Computed values

cubic yttria, silicon replacing yttrium neighboring silicon replacing yttrium, charge +1, spin 1/2, on the Y site with 6 O at a mean 2.28 Å and the Y site with 6 O at a mean 2.28 Å, about C1 symmetry, nucleus: Y with 6 O at 2.17 to 2.56 Å, with the most spin | DFT-HSE06 (remark: hardly checked against measurements for such a metal; this charge is never the stable one; the orbital term is left out, and may be large; the isotropic part lacks core polarization) | principal ⁸⁹Y hyperfine value (smallest in size) -102 MHz | principal ⁸⁹Y hyperfine value (middle in size) -104 MHz | principal ⁸⁹Y hyperfine value (largest in size) -112 MHz